Compound & Space group & Functional & Remark & Tunnelling resistance at zero bias [log₁₀ of Ω cm²] \\
\hline
orthorhombic bismuth gallium oxide (BiGaO$_{3}$) & Pcca, orthorhombic & Kwant, on bands from HSE06 with spin-orbit coupling & or more & 5 \\